Computed values

Compound  Symmetry  Method  Formation enthalpy [eV per atom]
In$_{5}$Al$_{3}$N$_{8}$  No. 8  PET-OMAD-S (machine-learned potential)  -0.51